gas-phase dissociative ionization e⁻ + SiH2Et2 → SiH2Et + C2H5⁺ + 2 e⁻; B2GP-PLYP-D3(BJ)//ωB97X-D3(BJ) (remark: not checked against measurements); 0 K thermochemical threshold energy 11.64 eV
single pseudomorphic atomic layer of Pt on W(110); r²SCAN+rVV10 (remark: the added element's arrangement is assumed); WF 4.9 eV